First-principles data

Within r²SCAN+rVV10, a single W adatom on Ru(0001) with 0.25 ML Ti substituted into the top layer (remark: the added element's arrangement is assumed) is found to have a distance to the nearest Ru atom (at the easiest hop's saddle) of 2.22 Å, a height above the clean surface's outermost atom (at the easiest hop's saddle) of 1.63 Å, a Bader charge (at the easiest hop's saddle) of 0.15 e and a magnitude of its Hirshfeld spin moment (at the easiest hop's saddle) of 0.00 μB.